Within RPBE//rev-vdW-DF2, CH3CH2I* → CH2CH2I* + H* on Ir(111) precovered with 2.9 CH2CHCH2/nm² (supercell area of 1.03 nm²) (remark: not checked against measurements; the layer rearranges into a higher form than its reference, and a lower one may exist) is found to have a reaction energy (each species adsorbed separately) of 0.67 eV. decomposition of adsorbed CHCCH to adsorbed CHC and adsorbed CH on Hf/N-terminated HfN(100) was studied in optB88-vdW//rev-vdW-DF2 (remark: not checked against measurements), where its reaction energy (each species adsorbed separately) equals 1.36 eV. the reaction AlCpCl* → AlCl* + (Cp)* on Al/Ru-terminated RuAl(110) was studied in optB88-vdW//rev-vdW-DF2 (remark: this method puts whole depositions too far uphill; an adsorbate's ring lies on the surface, and has nearly left its metal), where its reaction energy (each species adsorbed separately) equals -0.27 eV. the reaction Al(CH3CH(CH2)CH3)Cl* → Al(CH3CH(CH2)CH3)* + Cl* on Al/Cu-terminated θ-CuAl2(101) was studied in r2SCAN+rVV10//rev-vdW-DF2 (remark: this method puts whole depositions too far uphill), where its reaction energy (each species adsorbed separately) equals -0.17 eV. Within RPBE//rev-vdW-DF2, the dissociation of adsorbed SiH3Cl into adsorbed SiH2Cl and H on the Br-covered, Si-terminated NbSi2(10-12) surface (6.5 Br nm⁻²) (supercell area of 1.53 nm²) (remark: not checked against measurements; the surface itself rearranges) is found to have a reaction energy (each species adsorbed separately) of 0.66 eV. Within optB88-vdW//rev-vdW-DF2, the reaction Al(acac)Cl* → Al(acac)* + Cl* on Al/Cu-terminated η2-CuAl(001) (axes b < c < a) (acac: acetylacetonate) (remark: this method puts whole depositions too far uphill) is found to have a reaction energy (each species adsorbed separately) of 0.53 eV. Within HSE06-D3(BJ)//r2SCAN+rVV10 with a ωB97M-V cluster correction, the reaction O-SiMe(NMe2)2* + H2O → O-SiMe(NMe2)(OH)* + HNMe2 (co-reactant's ligand exchange; following O-H* + SiMe(NMe2)3 → O-SiMe(NMe2)2* + HNMe2; the grafted Si is bonded to one O of the surface) on α-cristobalite SiO2(101) with 4.9 single silanols per nm² (1.63 nm² cell) (remark: not checked against measurements; the by-product is still bonded) is found to have a reaction energy (from the separated reactants to the adsorbed products, before desorption) of 0.17 eV. Within optB88-vdW//rev-vdW-DF2, SiHCl3* → SiHCl2* + Cl* on O-precovered, Si-terminated tetragonal WSi2(112) (12.9 O/nm²) (supercell area of 1.24 nm²) (remark: not checked against measurements; the surface itself rearranges; may include a further rebuilding of the surface) is found to have a reaction energy (each species adsorbed separately) of -0.61 eV.